Calculated properties

1. ordered AlSb$_{0.5}$P$_{0.5}$ (P$\bar{4}$m2, #115): PET-OMat-S (machine-learned potential) mean lattice thermal conductivity at 300 K 33.44 W/(m K), lattice thermal conductivity across the c axis at 300 K 36.28 W/(m K), lattice thermal conductivity along the c axis at 300 K 27.75 W/(m K), mean lattice thermal conductivity at 300 K with a single isotope of each element 34.18 W/(m K)
2. GaBP$_2$ (P3m1, #156): PET-OMat-S (machine-learned potential) (remark: doubtful) mean lattice thermal conductivity at 300 K 43.82 W/(m K), lattice thermal conductivity across the c axis at 300 K 45.67 W/(m K), lattice thermal conductivity along the c axis at 300 K 40.13 W/(m K), mean lattice thermal conductivity at 300 K with a single isotope of each element 46.26 W/(m K)
3. B$_2$AsSb (P$\bar{4}$m2, #115), -2.25% (001) biaxial strain: PET-OMAD-S+D3(BJ) (machine-learned potential) mean lattice thermal conductivity at 300 K 182.9 W/(m K), lattice thermal conductivity across the c axis at 300 K 202.7 W/(m K), lattice thermal conductivity along the c axis at 300 K 143.3 W/(m K), mean lattice thermal conductivity at 300 K with a single isotope of each element 204.0 W/(m K)
4. MgAl2O4 spinel (Fd-3m): DFT-PBEsol mean lattice thermal conductivity at 300 K 34.38 W/(m K), mean lattice thermal conductivity at 300 K with a single isotope of each element 34.80 W/(m K); vs experiment: thermal conductivity = 14.6 W/(m K) (spinel, 300 K)